Calculated properties

We ran r²SCAN on the Hf–O complex ($\mathrm{Hf_{Y}}$–$\mathrm{O_{i}}$) in bixbyite yttrium sesquioxide (lowest-energy configuration for each charge state) (remark: not checked against measurements) and found that its relaxation volume (charge -1, Fermi level at the valence band top) is -0.1 Å³, its relaxation volume (charge -1, Fermi level at the conduction band bottom) is -4.5 Å³, its slope of the formation energy with tensile biaxial strain in the (001) plane (charge -1, Fermi level at the valence band top, minimum over orientations) is -3 meV/%, its slope of the formation energy with tensile biaxial strain in the (001) plane (charge -1, Fermi level at the valence band top, maximum over orientations) is 4 meV/%, its slope of the formation energy with tensile strain under uniaxial stress along [110] (charge -1, Fermi level at the valence band top, minimum over orientations) is -23 meV/% and its slope of the formation energy with tensile strain under uniaxial stress along [110] (charge -1, Fermi level at the valence band top, maximum over orientations) is 26 meV/%.
When [Pt(C$_{2}$H$_{6}$NO)(H$_{2}$O)$_{2}$]⁺ in aqueous solution (square planar, singlet, ligand bound by 1 alcohol O and 1 amine N; ligand, in any protonation state: ethanolamine) is calculated with ωB97M-V/SMD//B3LYP-D4 with no outer waters, the Wiberg bond order from Pt to the ligand's alcohol O is 0.55, the Wiberg bond order from Pt to the ligand's amine N is 0.52, the lowest Wiberg bond order from Pt to water is 0.27 and the highest Wiberg bond order from Pt to water is 0.28.
We ran r2SCAN ΔSCF on HSE06 geometries on an O atom (bonded to 1 Si at 1.58 Å and 1 Ga at 1.80 Å with an angle of 124°; 3.1 Å from the defect's centre; 1.4 Å into the amorphous SiO2 from the interface at the N face (000-1) of Al0.25Ga0.75N) at an N dangling bond (backed by two Ga and one Al) with O in place of the N (charge 0; 1.1 Å into the Al0.25Ga0.75N from the interface at the N face (000-1) of Al0.25Ga0.75N) in a stack of SiO$_{2}$/Al$_{0.25}$Ga$_{0.75}$N system (polar Al$_{0.25}$Ga$_{0.75}$N orientations) (remark: atoms' shifts narrowly missed their lab check; one small model of the interface) and found that its core-level O 1s binding-energy shift (relative to the same atom without the defect) is -0.10 eV.
We ran G0W0@ωB97X-D3(BJ)//ωB97X-D3(BJ) on gaseous Sb(NHMe)3 (name: tris(methylamido)antimony) (remark: not checked against measurements) and found that its binding energy of occupied level 14 (counted from the highest, with levels of like energy grouped) is 17.8 eV, its binding energy of occupied level 15 (counted from the highest, with levels of like energy grouped) is 21.2 eV, its binding energy of occupied level 16 (counted from the highest, with levels of like energy grouped) is 21.7 eV, its binding energy of occupied level 17 (counted from the highest, with levels of like energy grouped) is 26.4 eV and its binding energy of occupied level 18 (counted from the highest, with levels of like energy grouped) is 27.1 eV.
We ran rev-vdW-DF2 on HfCp2(NH) adsorbed on Hf/N-terminated HfN(100) (remark: an adsorbate's ring lies on the surface, and has nearly left its metal) and found that its shortest bond from adsorbate Hf to surface N is 2.22 Å, its shortest bond from adsorbate Hf to surface Hf is 3.03 Å, its shortest bond from adsorbate C to surface Hf is 2.38 Å, its shortest bond from adsorbate N to surface Hf is 2.12 Å, its longest Hf-C bond length within the adsorbate is 2.53 Å and its Hf-H bond length within the adsorbate is 2.06 Å.
When a Ga atom (bonded to 5 O; 2.05 Å from the defect) at an O vacancy (charge 0; the missing O was bonded to 3 Ga and 1 Zn; nearest metals Ga at 1.6 Å, Ga at 1.8 Å, Ga at 2.1 Å, Zn at 2.7 Å and Ga at 3.5 Å) in amorphous oxide of Ga and Zn in the atomic ratio 5:1 is calculated with LAK on r2SCAN geometries (remark: such values missed their lab check; a learned potential made the glass), the quadrupole coupling C_Q of ⁷¹Ga is -13.7 MHz.
We ran DD-RSH-CAM on an interstitial Pd atom ($\mathrm{Pd_{i}}$) in cristobalite-like germanium(IV) selenide [I$\bar{4}$2d] (remark: a lower state may be missing; a further charge may be stable; this method missed its lab check) and found that its highest stable charge is 1 e and its lowest stable charge is 0.00 e.
When gaseous Pt(C2Me2)(CO)2 (name: (2-butyne)dicarbonylplatinum) is calculated with ωB97M-V//ωB97X-D3(BJ) (remark: not checked against measurements), the vertical ionization energy is 8.31 eV and the adiabatic ionization energy is 7.99 eV.
When polar orthorhombic (Pca21) ZrO$_{2}$ with Y on 3.12% of the cation sites and Cl on 1.56% of the anion sites (fully relaxed, one Zr$_{31}$YO$_{63}$Cl special quasirandom structure (SQS), single-domain, x_1 along the long axis and x_3 along P, with P referenced to fluorite) is calculated with GGA-PBEsol (remark: not checked against measurements), the elastic constant C44 is 79 GPa, the elastic constant C55 is 81 GPa and the elastic constant C66 is 115 GPa.
When an In atom (bonded to 6 O; 3.61 Å from the defect) at an O vacancy (charge +2; the missing O was bonded to 1 In, 1 Ga and 2 Zn; nearest metals Ga at 2.3 Å, Zn at 2.3 Å, Zn at 2.5 Å, In at 2.6 Å and Zn at 3.1 Å) in amorphous In-Ga-Zn oxide (In:Ga:Zn = 3:2:1) is calculated with r²SCAN (remark: not checked against measurements; a learned potential made the glass; without the cell's charged background, about 0.2 eV higher per unit of positive charge; with the core hole its sign may differ), the initial-state In 1s binding-energy shift (relative to its element's mean in the defect-free film) is -0.16 eV and the initial-state In 1s binding-energy shift (relative to the same atom without the defect) is 0.14 eV.
When the gas-phase dissociation Se(NH2)(NHtBu)⁻ → Se(NH2)⁻ + NHtBu is calculated with ωB97M-V//ωB97X-D3(BJ) (remark: not checked against measurements; the ion is at best metastable), the dissociation energy at 0 K is 0.64 eV.
We ran PBEsol ΔSCF on r2SCAN+rVV10 geometries on a C atom (in C6O5W; bonded to O and W; one of 5 alike) of reacted W(CO)6 (split into C6O5W (on Al) and O (on Al)) on adsorbate-free Al(111) (surface concentration Γ = 0.91 nm⁻²) (remark: its lab check passed, but had no case like this; other products may be lower) and found that its core-level C 1s binding energy (from the Fermi level, calibrated to one measured line) is 286.08 eV.
When C on O's site next to In on Hf's site in monoclinic HfO2 [P21/c] (charge +3, on the O site with 3 Hf at 2.04 to 2.14 Å) is calculated with r²SCAN, the Bader charge of O (one atom 2.9 Å from the defect's centre) is -1.33 e, the Bader charge of Hf (one atom 3.0 Å from the defect's centre) is 2.62 e, the Bader charge of O (one atom 3.2 Å from the defect's centre) is -1.29 e, the Bader charge of O (one atom 3.4 Å from the defect's centre) is -1.30 e, the Bader charge of O (one atom 3.5 Å from the defect's centre) is -1.37 e and the Bader charge of Hf (one atom 3.5 Å from the defect's centre) is 2.61 e.
We ran RPBE on rescaled rev-vdW-DF2 geometries on one W_N substitutional defect at 4.3 Å depth under the TiN(100) surface (W moves off-site on relaxation) (remark: the same calculation in rev-vdW-DF2 missed its lab check on pure metals) and found that its substitution energy (W taken from solid W, N returned to gaseous NH3 minus 3/2 H2) is 10.08 eV.
When *CH$_{2}$CH + *O → *CH$_{2}$C + *OH on Ir(100) is calculated with r2SCAN+rVV10//rev-vdW-DF2 (remark: the same calculation in rev-vdW-DF2 missed its lab check), the activation barrier from the separately adsorbed reactants is 0.82 eV.
When the reaction Ir(C2H4)2(Cp)* → Ir(C2H4)2* + (Cp)* on Si-terminated IrSi(011) (axes b < a < c) is calculated with rev-vdW-DF2 (remark: this method missed its lab check; the barrier may be far too high, as the path may not begin at the reactant's lowest pose; DFT didn't follow the whole path), the activation barrier from the adsorbed reactant is 0.85 eV and the energy of the transition state relative to the gas-phase reactant is -0.95 eV.
When the Au–In complex ($\mathrm{Au_{Si}}$–$\mathrm{In_{Si}}$) in elemental silicon (charge +1, spin 1/2, about Cs symmetry, nucleus: Au with 3 Si at 2.40 to 2.43 Å and 1 In at 2.73 Å, part of the defect, 2.4 Å from the atom with the most spin) is calculated with HSE (remark: transition-metal guests' couplings missed their lab check), the isotropic ¹⁹⁷Au hyperfine coupling a is -38.8 MHz and the axial ¹⁹⁷Au hyperfine coupling b (A∥ = a + 2b) is 16.0 MHz.
We ran PBEsol on HSE06 geometries on a Cd-on-Si substitution ($\mathrm{Cd_{Si}}$) in zinc-blende Si$_{0.5}$Ge$_{0.5}$ (ordered alloy, charge state -1, S = 1/2, approximately Cs symmetry) (remark: sensitive to the k-mesh) and found that its net spin on all the Cd atoms is 0.08 electrons, its net spin on all the Ge atoms is 0.57 electrons and its net spin on all the Si atoms is 0.35 electrons.
We ran PBE0-D3(BJ)//ωB97X-D3(BJ) on the abstraction YCl$_{3}$(g) + CH$_{3}$(g) → YCl$_{2}$(g) + CH$_{3}$Cl(g) (remark: the same calculation in ωB97M-V missed its lab check on transition metals' reaction enthalpies) and found that its reaction enthalpy at 298 K is 154.8 kJ/mol.
We ran r²SCAN on an O vacancy with added H near the interface of SiO2 on the polar faces of GaN (1.2 Å into the amorphous SiO2 from interface 1, the Ga face, (0001), of GaN against SiO2) (remark: one site in one model; not checked against measurements) and found that its binding energy (positive if bound) relative to a free H atom (charge 0 before and after) is 2.53 eV.
When the first transition state in the aqueous oxidation of the Si-Ge bond of Si(GeH3)2(OH)-GeH3 (a cluster model of SiGe) by H2SO5 (3 further explicit waters, etchant at 1 mol/L, its parts already together, multistep oxidation; at this point: Si-O forms and 2 H transfers) is calculated with ωB97M-V/SMD//B3LYP-D4, the Si-Ge Wiberg bond order (bond to the leaving group) is 0.97, the intrinsic atomic orbital charge on the central Si is 0.52 e, the intrinsic atomic orbital charge on the leaving Ge is 0.25 e and the Si-O Wiberg bond order (forming bond) is 0.40.
We ran a mean-field microkinetic model on r2SCAN+rVV10//rev-vdW-DF2 (worse than guessing on published processes) on thermal ALD of MoSi2 on Si-terminated hexagonal MoSi2(10-11) from Mo((CH3)3CN)2(N(CH3)2)2, then SiH4, then H2 (doses: 10 Pa for 2 s then 100 Pa for 10 s then 100 Pa for 10 s, with 5 s purges) (remark: this model missed its lab check; growth from the precursor alone may be false; the model has no sink for the precursor's carbon, so any that stays limits growth; saturation is unsure, as dense layers rebuild the surface; no growth of MoSi2, with solid Si3N4 favoured; that may be false, as this functional puts deposition too far uphill; not yet steady; a gap in growth may be false, as a full layer can jam in the model) and found that its net Mo growth per cycle (300 °C) is 0.019 atoms/nm² and its net Si growth per cycle (300 °C) is 0.038 atoms/nm².
When an adsorbed Pd monomer at a type-B step (triangular microfacet) on Ag(111) is calculated with r2SCAN+rVV10 (remark: this method missed its lab check on metal adatoms), the adsorption energy at the step's foot, from the free atom (negative if bound) is -3.901 eV.
We ran transition-state theory on RPBE with PBEsol's prefactor on a single iridium adatom at an A-type step, with its square microfacet, on Hf(0001) (remark: the same calculation in r2SCAN+rVV10 missed its lab check on barriers; the slab's magnetism may be an artefact) and found that its rate per path of hopping on the terrace (25 °C) is 170000 s⁻¹, its rate per path of hopping on the terrace (100 °C) is 4.8e+06 s⁻¹, its rate per path of hopping on the terrace (250 °C) is 2.2e+08 s⁻¹ and its rate per path of hopping on the terrace (400 °C) is 1.8e+09 s⁻¹.
We ran PBE0-D3(BJ)//ωB97X-D3(BJ) on the gas-phase abstraction Mo((CH3)3CN)2(N(CH3)2)2 + H → Mo((CH3)3CN)2(CH3NCH2)(N(CH3)2) + H2 (remark: the same calculation in ωB97M-V missed its lab check on transition metals' reaction enthalpies) and found that its reaction enthalpy at 298 K is -61.3 kJ/mol.
When the decomposition of adsorbed WO$_{2}$Cl$_{2}$ to adsorbed WOCl$_{2}$ and adsorbed O on silicon-terminated tetragonal WSi$_{2}$(112) with 12.1 preadsorbed oxygen atoms per square nanometer (slab area 1.24 × 10⁻¹⁴ cm² per cell) is calculated with RPBE//rev-vdW-DF2 (remark: the surface itself rearranges; the layer rearranges into a higher form than its reference, and a lower one may exist; an adsorbed state may be short-lived; it may split as it lands; the barrier may be far too high, as the path may not begin at the reactant's lowest pose; may include a further rebuilding of the surface; only an estimate, as no saddle converged; the reactant is unbound in this method, so this means little), the activation barrier from the adsorbed reactant is 0.43 eV.
When a Ga atom (bonded to 4 O; 3.69 Å from the defect) at interstitial H (charge -1; as H on metal; nearest metals Zn at 1.8 Å, In at 2.0 Å, Zn at 2.0 Å, Ga at 3.1 Å and Zn at 3.6 Å) in amorphous oxide with a metal composition of In:Ga:Zn = 1:3:2 is calculated with r²SCAN (remark: such values missed their lab check; a learned potential made the glass; usually not the lowest form at this charge; includes a lasting rearrangement of the glass), the quadrupole coupling C_Q of ⁷¹Ga is 13.5 MHz and the field-gradient asymmetry η is 0.67.
When a Zn atom (bonded to 4 O at 1.90 to 2.10 Å) in amorphous oxide with a metal composition of In:Ga:Zn = 1:1:2 (sample 7, generated by quenching, no defect introduced) is calculated with r²SCAN (remark: such values missed their lab check; a learned potential made the glass), the quadrupole coupling C_Q of ⁶⁷Zn is -20.7 MHz and the field-gradient asymmetry η is 0.61.
When Int2 of Si-Si bond breaking in SiH$_{2}$(SiH$_{3}$)-SiH$_{3}$ by HF$_{2}$⁻ in aqueous solution (cluster model of silicon) (no further explicit waters, etchant at 1 mol/L, associative path; at this point: with the bond broken and a new group on the center) is calculated with B3LYP-D4/C-PCM, the Si-Si distance (bond to the leaving group) is 3.108 Å, the Si-F distance (new bond) is 1.675 Å and the angle between the new bond and the bond to the leaving group is 165 degrees.
When a C atom (in C9H24HfN3; bonded to 3 H and N; C-N 1.45 Å; one of 2 alike) of reacted Hf(NEtMe)4 (split into C9H24HfN3 (on Al and N) and C3H8N (on Al)) on bare AlN(10-10) (coverage 0.59 per nm²) is calculated with r2SCAN ΔSCF on r2SCAN+rVV10 geometries (remark: its lab check passed, but had no case like this; other products may be lower), the core-level C 1s binding energy (from the vacuum level of the adsorbate-free surface, calibrated to one measured line) is 290.95 eV.
When Si on Hf's site near the interface of monoclinic HfO2(001) on amorphous SiO2 (interface 1 + 3.9 Å into m-HfO$_{2}$, 7 oxygen neighbours) is calculated with HSE (remark: one site in one model; shallow levels aren't counted; includes a wider rearrangement of the stack), the stable charge with the Fermi level at the VBM of monoclinic HfO2 is 2 e and the stable charge with the Fermi level at the CBM of monoclinic HfO2 is -2 e.
We ran HSE06 on r2SCAN geometries on an In atom (bonded to 6 O; 3.58 Å from the defect) at an O vacancy (charge 0; the missing O was bonded to 1 In and 2 Ga; nearest metals Ga at 1.3 Å, In at 1.9 Å, Ga at 2.0 Å, Zn at 3.3 Å and Ga at 3.4 Å) in amorphous oxide with a metal composition of In:Ga:Zn = 1:4:1 (remark: such values missed their lab check, which had only other elements; a learned potential made the glass) and found that its quadrupole coupling C_Q of ¹¹⁵In is 182 MHz.